A (100) slab of CaN2 (calcium diazenide) (I4/mmm, no. 139) (8.9 Å thick) was studied in PET-OMat-S (machine-learned potential), where its surface energy per unit area equals 0.55 J/m^2.
the cubic zirconium oxysulfide (001) surface (8.6 Å thick) was studied in PBE, where its surface energy per unit area equals 1.27 J/m^2.